Calculated properties

- SiSn [P63/mmc]: PBE energy of formation 0.40 eV per atom
- RbAu4Al6 [P-6m2]: PBEsol energy of formation -0.38 eV per atom
- Hg2AsBr [#160]: LDA energy of formation -0.21 eV per atom
- SnCSi6 [#160]: PBEsol energy of formation 0.27 eV per atom
- Si2C [#164]: PBE energy of formation 1.04 eV per atom
- HfSnO4 (hafnium tin oxide) [#11], P21/m ordered phase, 60% dissimilar pairs: SevenNet-l3i5 (machine-learned potential) energy of formation -2.50 eV per atom
- T′-La2PdO4 [I4/mmm]: AM05 (remark: doubtful: it includes the strain energy of another functional's geometry) energy of formation -2.37 eV per atom
- Fe2Co3Ni3 [P-4m2]: SCAN (remark: doubtful: it includes the strain energy of another functional's geometry) energy of formation -0.11 eV per atom
- InGaAlAs3 [P3m1]: PBE+D3 (remark: doubtful: it includes the strain energy of another functional's geometry) energy of formation -0.34 eV per atom
- IrCu2Al [R3m]: LDA (remark: doubtful: it includes the strain energy of another functional's geometry) energy of formation -0.22 eV per atom
- Li2SbAsO6 [#148], R-3 ordered phase, 0% dissimilar pairs: SCAN energy of formation -1.80 eV per atom
- Ca2Zn3Se2Te3 [R3m]: PBE energy of formation -0.90 eV per atom
- AgNdO2 (silver neodymium oxide) [#141]: PBE energy of formation -2.03 eV per atom
- WMoSi4 [P2]: PET-OMAD-S (machine-learned potential) energy of formation -0.48 eV per atom
- InGaAl2Sb4 (indium gallium aluminum antimonide) [#1], P1 ordered phase, 58% dissimilar pairs: PBEsol energy of formation -0.10 eV per atom
- half-Heusler LiMgBi [#216]: MACE-MPA-0 (machine-learned potential) energy of formation -0.40 eV per atom
- MnPS3 [#12]: rVV10 (remark: not the ground state) energy of formation -0.47 eV per atom
- La2YAl3O9 (lanthanum yttrium aluminum oxide) [#65]: PBEsol energy of formation -3.41 eV per atom
- WTaS3Se, sheet: PBEsol energy of formation -0.91 eV per atom
- WReSe4 (tungsten rhenium selenide) [#187]: rev-vdW-DF2 (remark: doubtful: it includes the strain energy of another functional's geometry) energy of formation -0.30 eV per atom
- Ga4AsN3 [#8]: LDA energy of formation -0.51 eV per atom
- Pr2Cr3Mn9P7 (praseodymium chromium manganese phosphide) [#174]: PBE energy of formation -0.59 eV per atom
- GeSe [#194]: LDA energy of formation -0.15 eV per atom [experiment: GeSe (Pnma): formation enthalpy -50.3 kJ/mol (298.15 K)]
- BiSbSeTe2 [#6]: PBEsol+D3 (remark: doubtful: it includes the strain energy of another functional's geometry) energy of formation -0.23 eV per atom
- Sn2Si2SO7 [#8]: r2SCAN energy of formation -1.96 eV per atom
- BiAlO3 (bismuth aluminum oxide) [#160]: PBE energy of formation -2.04 eV per atom
- Zn6Te5S [#157]: PBEsol energy of formation -0.45 eV per atom
- Mg2TiHfO6 [R3]: RPBE (remark: doubtful: it includes the strain energy of another functional's geometry) energy of formation -2.83 eV per atom
- BiVP2Br2 [P-6m2]: PBE+D3(BJ) energy of formation -0.35 eV per atom
- NaBa2Ta3O10 (sodium barium tantalum oxide) [#123]: SevenNet-l3i5+D3(BJ) (machine-learned potential) energy of formation -2.87 eV per atom
- HfNb2N3 (hafnium niobium nitride) [#164]: PBE (remark: doubtful: it includes the strain energy of another functional's geometry) energy of formation -1.43 eV per atom
- anti-Ruddlesden-Popper Sr4P2O [I4/mmm]: SevenNet-0 (machine-learned potential) energy of formation -1.55 eV per atom